| crystal | case | functional | remark | result |
|---|---|---|---|---|
| ZrO2:Ca (Pca2₁, 6.25% cation-site substitution, 3.12% of O sites vacant for charge balance) | (111) film at 0% biaxial strain, one quasi-random Zr30Ca2O62 cell | r2SCAN+rVV10 | the polar phase is strongly distorted | CN_eff(Ca) 6.9; d_mean(Ca), bond length 2.376 Å; CN_eff(Zr) 6.6; d_mean(Zr), bond length 2.145 Å; CN_eff(O) 3.4; d_mean(O), bond length 2.152 Å |
| layered perovskite Sr5Ti4O13 (Ruddlesden-Popper type) with Ca occupying 2 of the Sr sites in every 2 formula units | lowest arrangement found, stress-free, space group Cc | r2SCAN+rVV10 | not checked against measurements | CN_eff(Ca) 6.5; maximum displacement of calcium atoms from their ideal sites 0.19 Å; average bond length at the Ti sites 1.951 Å; shortest bond distance involving titanium 1.895 Å; CN_eff(Ti) 5.9; maximum displacement of titanium atoms from their ideal sites 0.15 Å |
| polar orthorhombic HfO2 (space group Pca2_1) with 6.25% of the cations replaced by Ca and 6.25% by W | stress-free, one quasi-random Hf28Ca2W2O64 cell | r2SCAN+rVV10 | - | CN_eff(Ca) 6.7; d_mean(Ca), bond length 2.290 Å; CN_eff(Hf) 6.7; d_mean(Hf), bond length 2.128 Å; CN_eff(W) 6.3; d_mean(W), bond length 1.972 Å |